Calculated properties

At the DFT-r2SCAN level, the Tb₂MgGe₂(210) surface (space group P4/mbm) shows a vacuum work function of 4.00 eV. According to DFT-r2SCAN, the Sr₂Ag₂Al(111) surface (space group Fdd2) (remark: on the SrAg side of (111), with the saddle 0.04 eV below the gas) has a r2SCAN NH₃(g) dissociative chemisorption barrier of 0.00 eV. According to DFT-r2SCAN, the TiZn₈Ge₃Si₄P₁₆(112) surface (space group I4̄) (remark: may be polar) has a surface energy γ of 1.09 J/m². At the DFT-r2SCAN level, the neutral oxygen vacancy in Ba₄Y₂Cu₇O₁₅ (space group Cmmm) (at the O-rich extreme) shows a defect formation energy of 1.29 eV.